compound; system; theory; remark; Rh 3d5/2 binding energy (referenced to the Fermi level, calibrated to one measured line) [eV]; Rh 3d5/2 binding energy shift relative to the substrate peak [eV]
bare (111)-oriented rhodium surface; "surface Rh atom (bonded to H and 9 Rh; level with the adsorbate-free surface's top heavy atom; one of 2 alike) beside the adsorbed product of the step NH3 → NH2* + H* (NH3 dissociates at a bond to H), 1.01 nm⁻² coverage"; RPBE ΔSCF on r2SCAN+rVV10 geometries; the product may have lower forms; 306.77; -0.45